Calculated properties

| Compound | Functional | Remark | Result |
|---|---|---|---|
| As-for-S substitution in a freestanding 1T-phase ZrS2 monolayer | r2SCAN+rVV10 | a lower bound, as the guest's own compounds aren't counted; not checked against measurements | formation energy when neutral (Zr-rich, with As from solid As) 0.48 eV; formation energy when neutral (S-rich, with As from solid As) 3.08 eV |
| Mo on W's site beside a vacancy of Se in free-standing monolayer 2H-WSe2 | hybrid DFT (HSE06) | not checked against measurements | formation energy when neutral (from bcc Mo, bcc W and solid Se) 2.56 eV |
| Cr_W–V_S complex in free-standing monolayer 2H-WS2 | r2SCAN+rVV10 | a lower bound, as the guest's own compounds aren't counted; not checked against measurements | formation energy when neutral (W-rich, with Cr from bcc Cr) 2.54 eV; formation energy when neutral (S-rich, with Cr from bcc Cr) 1.27 eV |
| Ti on N's site in free-standing monolayer h-BN | rev-vdW-DF2 | the same atoms are lower as another defect; depends on the cell's size; not checked against measurements | formation energy when neutral (from hcp Ti and N2 gas) 9.66 eV |
| Cl on Se's site in free-standing monolayer 1T-HfSe2 | rev-vdW-DF2 | depends on the cell's size; a lower bound, as the guest's own compounds aren't counted; not checked against measurements | formation energy when neutral (Hf-rich, with Cl from Cl2 gas) -2.67 eV; formation energy when neutral (Se-rich, with Cl from Cl2 gas) -0.75 eV |
| complex of F_S and an adjacent in-plane V_S in a free-standing 2H-phase MoS2 monolayer | r2SCAN+rVV10 | a lower bound, as the guest's own compounds aren't counted; not checked against measurements | formation energy when neutral (Mo-rich, with F from F2 gas) -0.78 eV; formation energy when neutral (S-rich, with F from F2 gas) 2.00 eV |
| CO on P's site in free-standing monolayer phosphorene | rev-vdW-DF2 | not checked against measurements | formation energy when neutral (from graphite, O2 gas and black P) -0.56 eV; formation energy when neutral (with P from the monolayer itself and the rest from the elements) -0.46 eV |
| isolated Sb adatom on an unsupported 1T-PtS2 monolayer | hybrid DFT (HSE06) | a hybrid suits the metal reservoir poorly; not checked against measurements | formation energy when neutral (from solid Sb) 1.77 eV |
| O-for-S substitution in a freestanding 1T-phase SnS2 monolayer | rev-vdW-DF2 | a lower bound, as the guest's own compounds aren't counted; not checked against measurements | formation energy when neutral (Sn-rich, with O from O2 gas) -2.04 eV; formation energy when neutral (S-rich, with O from O2 gas) -1.48 eV |
| O2 on Se's site in free-standing monolayer PdSe2 (pentagonal) | rev-vdW-DF2 | not checked against measurements | formation energy when neutral (from O2 gas and solid Se) -0.75 eV |
| substitutional N at the Cl site in a freestanding β-ZrNCl monolayer | r2SCAN+rVV10 | not checked against measurements | formation energy when neutral (from N2 gas and Cl2 gas) 4.86 eV |
| isolated indium adatom on an unsupported 2H-MoTe2 monolayer | r2SCAN+rVV10 | not checked against measurements | formation energy when neutral (from solid In) 1.31 eV |
| Ti_ad on the S-terminated surface of free-standing monolayer MoSSe (Janus 2H) | r2SCAN+rVV10 | not checked against measurements | formation energy when neutral (from hcp Ti) 1.68 eV |
| monolayer puckered SnSe (free-standing) containing Cl_Se | r2SCAN+rVV10 | depends on the cell's size; not checked against measurements | formation energy when neutral (from Cl2 gas and solid Se) 0.14 eV |
| monolayer puckered GeS (free-standing) containing Sb_Ge | rev-vdW-DF2 | not checked against measurements | formation energy when neutral (from solid Sb and diamond-structure Ge) 1.13 eV |
| In on Bi's site in free-standing monolayer BiOCl | r2SCAN+rVV10 | not checked against measurements | formation energy when neutral (from solid In and solid Bi) -0.27 eV |